Simulation summary

monoclinic HfO2, substitutional palladium on the hafnium site, M_tot = 0 μ_B at q = 0, M_tot = 1 μ_B at q = -1
functional: HSE06 hybrid DFT
remark: such barriers missed their lab check, and real ones can be far lower
Marcus activation energy for electron capture by the defect in charge state 0: 0.97 eV

gaseous CH2C(NH2)NH2
functional: PBE0-D3(BJ)
molecular dipole: 0.98 D
HOMO energy (E_HOMO): -5.74 eV
calculated HOMO–LUMO energy gap: 5.46 eV
zero-point energy: 228.4 kJ/mol
standard molar entropy at 298 K: 284 J/(mol K)

α-Al2O3 in R-3c, C on Al's site next to interstitial O, charge +2, spin 1/2, about C1 symmetry, nucleus: O with 1 O at 1.40 Å and 3 Al at 1.93 to 2.09 Å, 3.22 Å from the atom with the most spin
functional: HSE06 hybrid DFT
principal component of A(¹⁷O) with the smallest absolute value: 1.24 MHz
¹⁷O A-tensor eigenvalue of intermediate magnitude: 5.03 MHz
¹⁷O principal hyperfine coupling constant (largest in magnitude): -18.1 MHz
core-polarization contribution to the ¹⁷O isotropic hyperfine coupling constant: 3.98 MHz

an O vacancy with added 2 H near the interface of amorphous SiO2 on amorphous InGaZnO4, 0.8 Å into the amorphous InGaZnO4 from interface 1
functional: r2SCAN meta-GGA
remark: one site in one model; the passivant doesn't stay bonded at the defect; its depth differs with its charge; this method missed its lab check
O–H interatomic distance, q = +4: 0.976 Å
harmonic O-H stretching-mode wavenumber (q = +4): 3525 cm-1
anharmonic O–H stretching frequency, charge state +4: 3291 cm-1
harmonic O-D stretch wavenumber at charge state +4: 2566 cm-1
anharmonic O-D stretch wavenumber at charge state +4: 2442 cm-1

rutile TiO2, (101) film at -3% biaxial strain, space group P21/c, the ideal rutile cell's axes
functional: DFT (PBEsol)
remark: the same calculation in r2SCAN+rVV10 missed its lab check; r2SCAN+rVV10 missed a lab check of how strain shifts anatase's soft mode; undoped rutile TiO2 comes out much too soft
soft-mode frequency ωs in the a direction: 87 cm-1
b-axis soft-mode frequency: 75 cm-1
soft-mode frequency along the c axis: 87 cm-1
soft-mode dielectric strength normalised to the sum over all polar phonons (E ∥ a): 0.82
proportion of the ionic dielectric response along b arising from the soft phonon: 0.32
soft-mode fraction of the ionic dielectric constant along c: 0.72

amorphous Ga2O3, Ga atom (bonded to 4 O; 2.63 Å from the defect) at an O vacancy holding two H (charge +2; as one H on metal and a hydroxyl; the missing O was bonded to 4 Ga; nearest metals Ga at 1.8 Å, Ga at 2.1 Å, Ga at 2.2 Å, Ga at 2.4 Å and Ga at 3.3 Å)
functional: LAK on r²SCAN geometries
remark: such values missed their lab check; a learned potential made the glass
⁷¹Ga quadrupole coupling constant (C_Q): 39.0 MHz

the gas-phase dissociative ionization e⁻ + Hf(O)H → HfH + O⁺ + 2 e⁻
functional: PBE0-D3(BJ)//ωB97X-D3(BJ)
remark: not checked against measurements
minimum energy thermochemically required for the reaction at 0 K: 21.66 eV

dissociation of adsorbed SiCl4 into adsorbed SiCl3 and Cl on Rh(111)
functional: rev-vdW-DF2
remark: not checked against measurements
reaction energy with each species adsorbed separately: -1.85 eV

model Ru native oxide: disordered RuO2 overlayer on Ru(0001), 3.8 OH per nm², reaction O-H* + TiCl4 → O-TiCl3* + HCl, surface cell area 1.57 nm²
functional: RPBE//r²SCAN+rVV10
remark: not checked against measurements; a structure isn't fully relaxed; its electronic state is in doubt; one patch of a glass that a learned potential made; other bonds change too
reaction energy with the products still adsorbed, referenced to the separated reactants: 1.01 eV
reaction energy including product desorption, relative to the separated reactants: 0.89 eV

NiSi in Pnma, Na solute, rich conditions defined by equilibrium with the elemental solids or by vacancy formation energies falling to zero, other intermetallic or compound phases disregarded
functional: PBEsol on r²SCAN geometries
remark: the same calculation in r2SCAN missed its lab check
activation energy for Si-vacancy-mediated diffusion at equilibrium under Ni-rich conditions, referenced to the most stable site: 2.39 eV
Q (V_Si mechanism, equilibrium, Si-rich, from the most stable site): 3.57 eV

*CCHCH2CHC + *O → *CCHCHCHC + *OH on Ir(111)
functional: harmonic transition-state theory on RPBE//rev-vdW-DF2
remark: a much lower path may exist
log10 of the forward rate constant in s⁻¹ at 200 °C, per site at unit coverages: 1.1
log10 of the forward rate constant in s⁻¹ at 300 °C, per site at unit coverages: 3.2
log10 of the forward rate constant in s⁻¹ at 400 °C, per site at unit coverages: 4.8
log10 of the site-normalized backward rate constant in s⁻¹ at unit coverages, 300 °C: 4.8

bare wurtzite ZnO(10-10), ordered monolayer of the phosphonic acid C8H19O3P (R-PO(OH)2 → RPO3H* + H*, R = octyl, H* on a surface anion), areal density 2.98 nm⁻², 1-molecule supercell
functional: optB88-vdW on rev-vdW-DF2 geometries
remark: not checked against measurements
reaction energy per molecule relative to the uncoated surface and gas-phase molecules (negative = favorable): -4.16 eV

electron-impact fragmentation of TeO2Cl gas into the cation TeOCl⁺ and the atomic anion O⁻
functional: PBE0-D3(BJ)//ωB97X-D3(BJ)
remark: not checked against measurements
minimum energy thermochemically required for the reaction at 0 K: 10.18 eV

InGaZnO4 in the amorphous phase, O atom (bonded to 3 In and 1 Zn; 2.62 Å from the defect) at interstitial H (charge -1; as H on metal; nearest metals Ga at 1.6 Å, In at 2.1 Å, In at 2.7 Å, Zn at 3.3 Å and In at 3.4 Å)
functional: r2SCAN meta-GGA
remark: not checked against measurements; a learned potential made the glass; usually not the lowest form at this charge; without the cell's charged background, about 0.2 eV higher per unit of positive charge; with the core hole its sign may differ
O 1s XPS binding energy shift (initial-state approximation) referenced to the mean of all O sites in the defect-free film: -0.24 eV
initial-state O 1s core-level binding energy shift relative to the same atom in the defect-free structure: -0.12 eV

Ti in P63/mmc, randomly placed interstitial O atoms, 6.2 per 100 lattice sites, atoms at rest, averaged over directions
functional: PBEsol + Kubo-Greenwood
remark: not checked against measurements; the extrapolation to zero broadening is over 20% unsure
electrical resistivity in the T → 0 limit: 62.6 μΩ·cm
residual electrical resistivity normalized by defect concentration: 10 μΩ cm per % of sites

the gas-phase reaction Ru(iPr-amd)2 → Ru(iPr-amd) + iPr-amd, iPr-amd: N,N'-diisopropylacetamidinato
functional: ωB97M(2)//PBE0-D3(BJ)
remark: not checked against measurements; a ground state's spin is unsure
enthalpy of bond dissociation at 298 K: 453.8 kJ/mol

Y-doped wurtzite AlN with Y on 8.33% of cation sites, (0001) film, biaxial strain ε = -3%, one quasi-random cation arrangement in an Al44Y4N48 cell
functional: r²SCAN+rVV10
mean Born effective charge of Al, ⊥ c: 2.54 e
mean Z*∥(Al), parallel to c: 2.68 e
mean Born effective charge of Y, ⊥ c: 3.28 e
mean Z*∥(Y), parallel to c: 3.33 e
mean Born effective charge of N, ⊥ c: -2.60 e
mean Z*∥(N), parallel to c: -2.73 e

amorphous 1:3:2 indium-gallium-zinc oxide, nearest metal to an H on metal at an O vacancy holding two H (charge 0)
functional: HSE06 ΔSCF on r²SCAN geometries
remark: not checked against measurements; a learned potential made the glass; some sites aren't minima in HSE06; some sites include a lasting rearrangement of the glass
Ga 2p XPS binding-energy shift from the element's average in the defect-free film (mean over 8 Ga-occupied sites): 0.06 eV
ΔEB(Ga 2p) relative to the Ga average in the defect-free film (minimum of 8 Ga sites): -0.42 eV
highest gallium 2p binding-energy shift among the 8 sites occupied by gallium, with that element's mean in the defect-free film taken as zero: 0.55 eV
1-sigma scatter of the Ga 2p core-electron binding energy shift (ΔCEBE) across 8 sites where the atom concerned is gallium: 0.35 eV

surface reaction N2H4(ads) → 2 NH2(ads) on Ru(0001) with 1.9 preadsorbed Cp ligands per nm², supercell area of 1.59 nm²
functional: harmonic transition-state theory on RPBE//rev-vdW-DF2
log10 of the forward rate coefficient in s⁻¹ at 200 °C: 11.6
log10 of the forward rate coefficient in s⁻¹ at 300 °C: 11.9
log10 of the forward rate coefficient in s⁻¹ at 400 °C: 12.1
log10 of the site-normalized backward rate constant in s⁻¹ at unit coverages, 300 °C: -5.1

wurtzite GaN doped with Sc (41.7% of all cation sites), with the dopants restricted to alternating c-planes, Ga28Sc20N48 cell relaxed to zero stress, P reversal in 48 f.u., lowest-energy path obtained with no constraints imposed
functional: r²SCAN+rVV10
remark: not checked against measurements
barrier height for polarization switching: 76.0 meV per formula unit

α-AlF3, interstitial copper atom
functional: r²SCAN with HSE06 band edges
remark: a lower state may be missing; less sure for a partly filled d or f shell; the host's gap may be too narrow
(+/0) donor level above the valence band: 8.92 eV
(+/0) donor level below the conduction band: 1.60 eV
(0/-) acceptor level above the valence band: 9.19 eV
(0/-) acceptor level below the conduction band: 1.33 eV

CdTe in F-43m, O substituting for Te at the (111) coherent twin boundary, rotational twin, charge state 0
functional: r2SCAN meta-GGA
remark: not checked against measurements
segregation energy at the site closest to the fault plane (negative = bound): -0.012 eV
Δγ per 1% of sites (dilute random solution estimate): -0.2 mJ/m²

AlCl3 adsorbed on bare Ge(111), with adatoms and rest atoms (2×2), coverage 0.60 per nm², intact
functional: ωB97M-V//r²SCAN+rVV10
remark: the same calculation in r2SCAN+rVV10 missed its lab check
binding energy relative to ½ Al2Cl6 (negative = more stable than ½ Al2Cl6): -1.10 eV

hydroxylated monoclinic ZrO2(-111), with 4.5 bridging OH per nm², C atom (in C11H24HfN3; bonded to 3 H and N; one of 6 alike) of reacted HfCp(NMe2)3 (turned into C11H24HfN3 (with H from the slab, on O)), coverage 0.75 per nm²
functional: PBEsol ΔSCF on r²SCAN+rVV10 geometries
remark: not checked against measurements; other products may be lower
C 1s binding energy shift vs. C bound to 3 H and N in HfCp(NMe2)3 vapor: -0.59 eV